Compound, Symmetry, Case, Functional, Remark, Result
NbAgRb2S4, Fddd, vacancy on the niobium sublattice, r2SCAN+rVV10 with HSE06 band edges, further charges may be stable, donor level (0/+) above Ev 1.63 eV; donor level (0/+) below Ec 1.50 eV; acceptor level (−/0) above Ev 1.94 eV; acceptor level (−/0) below Ec 1.20 eV
AlInN2, Pmc21, "(1 0 0)-oriented surface, InN-terminated, with AlN beneath, from the bulk band edges", HSE, -, conduction band minimum below the vacuum level 2.95 eV
monoclinic HfO2, P21/c, Lu on Hf's site next to Zr on Hf's site, HSE, -, binding energy of the complex for Lu_{Hf} (q = +1) + Zr_{Hf} (q = 0) → (Lu_{Hf}–Zr_{Hf}) (q = +1) (isolated defects minus complex) 0.02 eV; binding energy of the complex for Lu_{Hf} (q = 0) + Zr_{Hf} (q = 0) → (Lu_{Hf}–Zr_{Hf}) (q = 0) (isolated defects minus complex) 0.00 eV; binding energy of the complex for Lu_{Hf} (q = -1) + Zr_{Hf} (q = 0) → (Lu_{Hf}–Zr_{Hf}) (q = -1) (isolated defects minus complex) 0.02 eV
AlGa4Sb5, R3m, "neutral vacancy on the antimony sublattice, lattice site 3a (0 0 0.65), μ_Sb at the Sb-rich limit", r2SCAN+rVV10, ends as Ga on Sb's site beside a vacancy of Ga, formation energy E_f 2.89 eV
bixbyite diindium trioxide, Ia-3, zirconium at the indium position paired with carbon at the oxygen position, r²SCAN, C_O–Zr_In(+7) may not be converged; C_O(+6) may not be converged, binding energy of the complex for C_{O} (q = +6) + Zr_{In} (q = +1) → (C_{O}–Zr_{In}) (q = +7) (isolated defects minus complex) -2.29 eV
LaAgOS (lanthanum silver oxysulfide), P4/nmm, "fluorine at the oxygen position, Δμ at the growth limit of lowest defect ΔHf", r2SCAN with HSE06 band edges, "The perfect crystal gains by a distortion that a defect or a carrier set off in another calculation, so it is probably unstable at 0 K, and these numbers are for the undistorted form", charge-state +1 formation energy (EF at the VB maximum) -1.08 eV; charge-state 0 formation energy (EF at the VB maximum) 1.29 eV
C5H5AgN2O2, P21/c, -, HSE, -, theoretical monolayer bandgap Eg 4.87 eV
GaCuSeS, Cc, "(0 1 0)-oriented surface, Cu-terminated, with GaSeS beneath, from the bulk band edges", r²SCAN, -, ionization potential (IP) 5.19 eV
O'-form phosphoric anhydride, -, "fluorine at the oxygen position, Wyckoff position 4c at (0.14, 0.25, 0.66)", r2SCAN+rVV10 with HSE06 band edges, -, 0–0 transition energy for hole capture starting from charge state -1 4.36 eV; relaxation energy for hole capture in charge state -1 1.97 eV; average phonon energy for hole capture in charge state -1 77 meV; lower bound on the electron–phonon coupling strength (Huang–Rhys S) for hole capture at defect charge -1 25.6; classical hole capture barrier (q = -1) 0.72 eV; luminescence peak if a centre of charge -1 captures a hole radiatively 2.39 eV
Ir3Si2, P-3m1, "(0001) surface, ending in half a plane of Ir over Si", r²SCAN, -, outward relaxation of surface Ir atoms relative to the slab center -0.26 Å
MnGa2O4 (manganese gallium oxide), Fd-3m, -, r2SCAN+U, -, theoretical smallest direct gap 2.27 eV
Zn2TeSe, I-42d, vacancy on the selenium sublattice, DD-RSH-CAM, -, transition level (0/2+) above Ev 1.19 eV; transition level (0/2+) below Ec 1.61 eV; acceptor level (−/0) above Ev 2.03 eV; acceptor level (−/0) below Ec 0.76 eV; double acceptor level (2−/−) above Ev 2.17 eV; double acceptor level (2−/−) below Ec 0.63 eV